Si [#227], interstitial N at the Frank partial of interstitial type, Burgers vector 1/3⟨111⟩, line along ⟨110⟩, fault plane (111), core structure: 5/7 ring, with every atom fourfold, one defect per 15.4 Å of line / HSE06 on r2SCAN geometries (remark: the same calculation in r2SCAN missed its lab check) / binding energy to the dislocation (positive if they attract, charge 0): 2.36 eV / binding energy to the dislocation (positive if they attract, charge +1): 2.32 eV / binding energy to the dislocation (positive if they attract, charge -1): 2.23 eV